DFT results

Compound & Case & Theory & Remark & Quadrupole coupling C_Q of ¹¹⁵In [MHz] & Field-gradient asymmetry η \\
\hline
amorphous InGaZnO4 of low density (4.75 g/cm³) & In atom (with a share of the trapped electrons; neighbours O at 2.12, 2.18 and 2.18 Å; nearest metal Zn at 2.49 Å; 4.74 Å from the defect) at interstitial H (charge -1; as a hydroxyl; nearest metals Zn at 2.4 Å, In at 2.7 Å, In at 2.8 Å, Zn at 2.9 Å and In at 2.9 Å) & r²SCAN & such values missed their lab check, which had only other elements; a learned potential made the glass; metals trap two of the electrons, and in HSE06 such forms are almost never as stable as charge +1; includes a lasting rearrangement of the glass & -422 & 0.35 \\